Simulation summary

| compound | space group | functional | remark | result | measured |
|---|---|---|---|---|---|
| cubic Rb$_2$NaCrCl$_6$ | Fm-3m, cubic | r2SCAN with spin–orbit coupling | - | Cr orbital magnetic moment (spin quantization axis along c) -0.018 Bohr magnetons; Cr orbital moment for magnetization along the a axis -0.018 Bohr magnetons | - |
| monoclinic LiNpCl$_5$ | C2/c, monoclinic | r2SCAN+rVV10 | - | electron effective mass along [101] 2.4 m0 | - |
| orthorhombic Ca$_2$Pd$_3$Ga$_5$ | Ibam, orthorhombic | r2SCAN | - | average net Bader charge per Ca atom 1.41 e; average net Bader charge per Pd atom -0.93 e; average net Bader charge per Ga atom 0.00 e | - |
| Ti5P3 | Pnma | r2SCAN | - | number of electrons in occupied 3d states per Ti atom 3.1; titanium 3d band centre (filled states only, Fermi level at zero) -2.10 eV; number of electrons in occupied 3p states per P atom 3.9; phosphorus 3p band centre (filled states only, Fermi level at zero) -4.39 eV | - |
| AtCl3 | Cmc21 | r2SCAN+rVV10 | - | E$_f$ -0.47 eV/atom | - |
| CaScZn10 | Pmmm | r2SCAN | - | calcium electric field gradient (V$_{zz}$) 1.01 ×10²¹ V/m²; EFG asymmetry parameter η at the Ca site 0.44; Ca quadrupolar coupling constant C$_Q$ (absolute value) 1.00 MHz; highest nuclear quadrupole resonance frequency of calcium 0.210 MHz; scandium electric field gradient (V$_{zz}$) 1.51 ×10²¹ V/m²; EFG asymmetry parameter η at the Sc site 0.45 | - |
| tetragonal Mn$_2$Co$_2$Ni$_2$InGa | P-4m2, tetragonal | r2SCAN | - | relative change in magnetic moment per unit volumetric strain, (dM/M)/(dV/V) 0.44; B 159 GPa | - |
| orthorhombic Ba$_6$Ag$_3$O | Cmc2$_1$, orthorhombic | r2SCAN | - | shortest Ba–O distance 2.50 angstrom; shortest Ba–Ag distance 3.35 angstrom | - |
| monoclinic K$_2$MnV$_4$O$_{12}$ | P2$_1$/c, monoclinic | r2SCAN+U shifted to the HSE06 gap | - | long-wavelength limit of the optical refractive index n$_∞$ 1.96; high-frequency relative permittivity 3.83; n(589 nm) 2.05; Δn (long-wavelength limit) 0.092; optical birefringence at 589 nm 0.102; direct optical absorption onset E$_{onset}$ at 1 μm⁻¹ 2.72 eV | refractive index 1.925 (ronneburgite, single crystal, at 589 nm, least principal value) |
| Mn2RhAuN | P4/mmm | r2SCAN | - | N(E$_F$) 0.40 per eV per atom | - |
| tetragonal Y$_2$Ni$_3$RuAs$_4$ | P-4m2, tetragonal | r2SCAN | - | shear elastic modulus 52.0 GPa; Young's modulus E 139 GPa; ν 0.34; volumetric mass density 7.71 g/cm^3; B 141 GPa; universal elastic anisotropy index 0.20 | - |
| tetragonal K$_4$AuO$_4$ | I4/m, tetragonal | r2SCAN | - | spin splitting between the valence band edges 0.18 eV; conduction band edge splitting ΔE$_c$ between spin channels 2.74 eV | - |
| KRuP | P4/nmm | r2SCAN+rVV10 | - | number of electrons in occupied 3p states per K atom 6.0; potassium 3p band centre (filled states only, Fermi level at zero) -15.35 eV; number of electrons in occupied 4d states per Ru atom 7.5; ruthenium 4d band centre (filled states only, Fermi level at zero) -2.78 eV; number of electrons in occupied 3p states per P atom 3.6; phosphorus 3p band centre (filled states only, Fermi level at zero) -4.13 eV | - |
| tetragonal Y$_3$Cu$_2$Zn | P4/mmm, tetragonal | r2SCAN | - | partial DOS of Y 4d states at E$_F$ per eV and Y atom 0.80; partial DOS of Cu 3d states at E$_F$ per eV and Cu atom 0.086; partial DOS of Zn 3d states at E$_F$ per eV and Zn atom 0.015 | - |
| monoclinic NaLiNi(PO$_4$)F | P2$_1$/c, monoclinic | r2SCAN+U | - | elastic tensor component C$_{44}$ 51.0 GPa; elastic tensor component C$_{55}$ 46.7 GPa; elastic tensor component C$_{66}$ 48.8 GPa; elastic tensor component C$_{15}$ 12.1 GPa; elastic tensor component C$_{25}$ 8.7 GPa; elastic tensor component C$_{35}$ -1.8 GPa | - |
| orthorhombic LiInSnO$_4$ | Imma, orthorhombic | r2SCAN shifted to the HSE06 gap | - | long-wavelength limit of the optical refractive index n$_∞$ 1.84; high-frequency relative permittivity 3.38; n(589 nm) 1.87; Δn (long-wavelength limit) 0.015; optical birefringence at 589 nm 0.016; ν$_d$ 36 | - |
| orthorhombic RbAg$_4$Cl$_7$ | Immm, orthorhombic | r2SCAN+rVV10 | - | ε$_1$ at 633 nm -0.01; imaginary part of the dielectric constant at a wavelength of 633 nm 0.97 | - |
| Ca3Al2N4 | P212121 | r2SCAN | - | pressure derivative of the band gap 38.0 meV/GPa; calculated volume deformation potential of the band gap a$_V$ -4.44 eV; calculated derivative of the smallest direct gap with respect to ln V -4.11 eV; B 117 GPa | - |
| orthorhombic SrRh$_2$Ge | Cmcm, orthorhombic | r2SCAN | - | number of electrons in occupied 4d states per Rh atom 8.6; rhodium 4d band centre (filled states only, Fermi level at zero) -2.32 eV; number of electrons in occupied 4s states per Ge atom 1.4; germanium 4s band centre (filled states only, Fermi level at zero) -9.22 eV; number of electrons in occupied 4p states per Ge atom 2.8; germanium 4p band centre (filled states only, Fermi level at zero) -3.45 eV | - |
| Cu9ZnAl2 | P4/mmm | r2SCAN | - | E$_f$ -0.15 eV/atom | - |
| SrPtSn2Ge | I4mm | r2SCAN | - | ε$_1$ at 633 nm 4.0; imaginary part of the dielectric constant at a wavelength of 633 nm 23 | - |
| tetragonal Ba$_2$SrAg$_2$ | P4/mbm, tetragonal | r2SCAN | - | number of electrons in occupied 5p states per Ba atom 6.0; barium 5p band centre (filled states only, Fermi level at zero) -14.48 eV; number of electrons in occupied 4d states per Ag atom 9.9; silver 4d band centre (filled states only, Fermi level at zero) -4.95 eV | - |
| trigonal TiTa$_2$Mo$_6$ | P-31m, trigonal | r2SCAN | metallic, and in good metals electrons carry most of the heat | Wiedemann–Franz electronic thermal conductivity at room temperature 92 W/(m·K); B/G 2.60; v$_l$ 5.63 km s⁻¹; shear sound velocity 2.84 km s⁻¹; average sound speed v$_{avg}$ 3.19 km s⁻¹; Debye temperature 376 K; minimum lattice thermal conductivity 0.99 W/(m·K) | - |
| orthorhombic La$_3$Mg$_2$Pd$_3$In | Amm2, orthorhombic | r2SCAN | - | In quadrupolar coupling constant C$_Q$ (absolute value) 44.7 MHz; highest nuclear quadrupole resonance frequency of indium 7.45 MHz | - |